{"formula": "cubic GaAs(110) with a monoclinic XeF4(10-2) overlayer", "xc": "r2SCAN+rVV10", "ideal work of separation (W_sep) [J m⁻²]": 2.44, "minimum distance across the interface d_min [Å]": 1.76, "interface dipole [eV]": 1.69}
{"formula": "hexagonal Ru(10-10) with an orthorhombic PdGe(111) overlayer, coincidence cell 2", "xc": "r2SCAN+rVV10", "ideal work of separation (W_sep) [J m⁻²]": 4.04, "minimum distance across the interface d_min [Å]": 2.43, "Φ(PdGe) − Φ(Ru) [eV]": -0.142}